- monoclinic Hf2N7Ti2Zr3 [C2/m], uniaxial [001] strain of -3%: DFT (PBEsol) cell parameter a 10.54 Å, unit-cell edge length b 3.169 Å, lattice parameter c 9.153 Å, D_calc 9.007 g/cm^3, average nearest-neighbor distance ⟨dNN⟩ 2.144 Å, min. Zr–1NN distance 2.209 Å
- tetragonal AlNi2Se2 [I4/mmm], in the unit cell of Ni2TlSe2: LAK near-Fermi-level density of states (DOS, window half-width ≈ 0.2 eV) 0.979 states/eV per atom
- rhombohedral CN2V3 [R32]: DFT (LDA) D_calc 6.363 g/cm^3, average nearest-neighbor distance ⟨dNN⟩ 2.043 Å, cell parameter a 4.720 Å, lattice parameter c 7.825 Å, average V-site bond length (6 nearest neighbors) 2.044 Å
- tetragonal C2ScTlZn [P-4m2]: DFT (PBE) D_calc 6.471 g/cm^3, average nearest-neighbor distance ⟨dNN⟩ 2.305 Å, cell parameter a 3.939 Å, lattice parameter c 5.602 Å, average Tl-site bond length (6 nearest neighbors) 2.705 Å
- cubic Br3CoLa3 [Pm-3m]: DFT (PBE) near-Fermi-level density of states (DOS, window half-width ≈ 0.2 eV) 1.115 states/eV per atom
- RuCu [R-3m]: MACE-MPA-0 (machine-learned potential) volume 13.2 Å^3/atom
- wurtzite CdSe [P63mc], uniaxial [11-20] strain of -1.5%: DFT (LDA) lowest optical-branch frequency at the BZ center (negative for an imaginary mode) 30.86 cm^-1
- MoSe2, 2D sheet: WC E_vac − EF 5.07 eV
- monoclinic Mo2N3W [C2/m]: DFT (PBEsol) near-Fermi-level density of states (DOS, window half-width ≈ 0.4 eV) 0.453 states/eV per atom
- orthorhombic AuCu5Sn2 [Amm2]: PET-OMAD-S (machine-learned potential) GH 31.81 GPa, Young's modulus (Voigt–Reuss–Hill average) 87.15 GPa, Poisson's ratio (Hill) 0.370, longitudinal wave speed cL in a polycrystal 3.813 km s⁻¹, transverse wave speed cT in a polycrystalline solid 1.733 km s⁻¹, θD from the mean sound velocity 237.2 K
- monoclinic Ga2SSe [Cm]: HSE06@PBE theoretical minimum direct band gap 1.906 eV
- monoclinic Ga4P3Sb [Cm]: DFT (r2SCAN) theoretical minimum direct band gap 0.684 eV